Calculated properties

* copper gallium oxide, F(O) defect (site 3 of 4) in a sheet, doped with 25% fluorine: LDA density of states within about 0.4 eV of the Fermi energy 0.275 states/eV per atom
* dihafnium silicide (space group I4/mcm), v(Si)× defect, supercell of 24 atoms: RPBE density of states within about 0.4 eV of the Fermi energy 0.520 states/eV per atom
* MoTe2, sheet: PBE density of states within about 0.4 eV of the Fermi energy 0.291 states/eV per atom
* Ti₂InN₃ (space group P3̄m1), In(Ti)× defect, supercell of 24 atoms: PBEsol density of states within about 0.4 eV of the Fermi energy 0.278 states/eV per atom
* WTaS₄ (space group P6̄m2), Cl(S) defect (next to 3 W), 1 in every 16 substituted: PBE+D3(BJ) density of states within about 0.4 eV of the Fermi energy 0.378 states/eV per atom
* ordered Zr₀.₂₅Ti₀.₇₅N (space group Pm3̄m), Zr(Ti)× defect, supercell of 32 atoms: AM05 density of states within about 0.4 eV of the Fermi energy 0.389 states/eV per atom
* Ti₆AgAu (space group Fm3̄m), v(Ti)× defect, supercell of 32 atoms: r²SCAN density of states within about 0.4 eV of the Fermi energy 1.089 states/eV per atom, electron spin polarization in an energy window around EF 20.61 %, maximum atom-resolved spin moment 1.172 μB
* ordered Zr₀.₅Ti₀.₅Li (space group Imma): PW91 density of states within about 0.4 eV of the Fermi energy 0.820 states/eV per atom, shear modulus (VRH average) 16.89 GPa, aggregate Young's modulus Y (VRH) 43.25 GPa, highest zone-center phonon frequency of the computed cell 361.4 cm⁻¹, alloy formation enthalpy from the P4/nmm parent compounds ZrLi and TiLi 15.20 meV per atom, Poisson's ratio νH in the Hill approximation 0.280
* indium triphosphide (space group R3̄m), v(In)× defect, supercell of 32 atoms: PBE+D3(BJ) density of states within about 0.4 eV of the Fermi energy 0.297 states/eV per atom
* β-tin silicon, Mn(Si) defect, 1 in every 32 substituted: PBEsol density of states within about 0.4 eV of the Fermi energy 0.385 states/eV per atom, electron spin polarization in an energy window around EF -9.14 %, total spin moment per cell 2.321 μB, maximum atom-resolved spin moment 2.355 μB
* ZrCuSi2 (space group P4/nmm): PBEsol density of states within about 0.4 eV of the Fermi energy 0.345 states/eV per atom
* Sr₄Hf₄Pb₄BiAs (space group P1): MS2 density of states within about 0.4 eV of the Fermi energy 0.644 states/eV per atom
* NbAl₂Ga (space group I4̄m2): PBE density of states within about 0.4 eV of the Fermi energy 0.170 states/eV per atom
* Ag2Cu2Al (space group R3m): revTPSS density of states within about 0.4 eV of the Fermi energy 0.285 states/eV per atom
* CrTiCN (space group R3m), +2% biaxial strain in the (0001) plane: r²SCAN (remark: not the ground state) density of states within about 0.4 eV of the Fermi energy 0.326 states/eV per atom, electron spin polarization in an energy window around EF 39.38 %, maximum atom-resolved spin moment 2.442 μB
* CoCuGe₂ (space group Pmn2₁), Pd(Co) defect, doped with 12.5% palladium: r²SCAN density of states within about 0.4 eV of the Fermi energy 0.392 states/eV per atom
* WMo₆C₇ (space group P6̄m2), vanadium at the Mo position (site 1 of 3), doped with 16.7% vanadium: r²SCAN density of states within about 0.4 eV of the Fermi energy 0.302 states/eV per atom
* dinickel silicide (space group Fm3̄m), Siᵢ× defect, supercell of 24 atoms: PBE density of states within about 0.4 eV of the Fermi energy 0.600 states/eV per atom
* Zr4PtPd3Ge4 (space group Pm): PBE density of states within about 0.4 eV of the Fermi energy 0.325 states/eV per atom
* TaRu₂Al (space group P4/mmm), Pt(Ru) defect, 1 in every 16 substituted: revPBE density of states within about 0.4 eV of the Fermi energy 0.371 states/eV per atom
* PbHg₂Sn₂S₅ (space group I4/mmm): PBE density of states within about 0.4 eV of the Fermi energy 0.170 states/eV per atom
* ordered Mg₀.₅Zn₀.₅Ag₃ (space group P4/mmm): LDA density of states within about 0.4 eV of the Fermi energy 0.284 states/eV per atom
* Si₈C₇Ge (space group Pm), B(C) defect (site 7 of 7), doped with 14.3% boron: r²SCAN (remark: doubtful) density of states within about 0.4 eV of the Fermi energy 0.042 states/eV per atom
* ordered Nb₀.₅Ta₀.₅Si (space group Pmm2), Ga(Si) defect (next to 2 Nb, 6 Si and 4 Ta), doped with 6.25% gallium: rev-vdW-DF2 density of states within about 0.4 eV of the Fermi energy 0.428 states/eV per atom
* ZrRuSi (space group P6̄2m): LDA (remark: doubtful) density of states within about 0.4 eV of the Fermi energy 0.476 states/eV per atom
* MgRuSn₄ (space group I4/mcm), Ru(Mg)× defect, supercell of 24 atoms: PBEsol density of states within about 0.4 eV of the Fermi energy 0.342 states/eV per atom
* HfCoNiSi₂ (space group C2/m): r²SCAN density of states within about 0.4 eV of the Fermi energy 0.590 states/eV per atom
* Ti₂HfCN₂ (space group P3m1): LDA density of states within about 0.4 eV of the Fermi energy 0.353 states/eV per atom
* Ti₂CN (space group Cmmm): PBEsol density of states within about 0.4 eV of the Fermi energy 0.311 states/eV per atom
* W2MoN3 (space group Pmn21), O substituting for N (next to 3 Mo and 3 W), 8.33% O: PW91 density of states within about 0.4 eV of the Fermi energy 0.465 states/eV per atom
* LiAlNi₄Se₈ (space group I4̄m2), v(Ni)× defect, supercell of 28 atoms: PBEsol density of states within about 0.4 eV of the Fermi energy 0.605 states/eV per atom
* MnFeCo₂ (space group P4/mmm): PBE density of states within about 0.4 eV of the Fermi energy 0.626 states/eV per atom, electron spin polarization in an energy window around EF 25.26 %, maximum atom-resolved spin moment 2.899 μB